Computed values

[r²SCAN] NiCoCaGe2 (space group No. 119), Fe(Co), 1 in 5: DOS near EF (about ±0.4 eV) = 0.521 states/eV per atom, electron spin polarization in an energy window around EF = -2.42 %, total spin magnetic moment of the cell = 7.176 μ_B, largest single-site spin moment (m_max) = 2.634 μ_B